α-cristobalite SiO2(101) slab bearing 4.9 single silanols (≡Si-OH) per square nanometer of surface, band of the Si-O stretch of OH bonded to Si (2 modes per cell) at the reacting site after the step Al-O-H* + Hf(NMe2)4 → Al-O-Hf(NMe2)3* + HNMe2 (earlier: AlMe3 monomer binds at O-H and loses Me as CH4, then H2O replaces the grafted group's Me with OH, releasing CH4 (twice)), 1.6 nm² per periodic cell; r2SCAN+rVV10 (remark: not checked against measurements; the product may have lower forms); surface-normal component of the infrared intensity per cell 90 km/mol
(NH2 + H)/Si(100)-(2×1) with one pair on every dimer and all pairs oriented alike along the row, band of the Si-N stretch of NH2 bonded to Hf and Si (one mode per cell) at the reacting site after the step N-H* + Hf(NEtMe)4 → N-Hf(NEtMe)3* + HNEtMe, 1.2 nm² per periodic cell; rev-vdW-DF2 (remark: not checked against measurements; the product may have lower forms); surface-normal component of the infrared intensity per cell 18 km/mol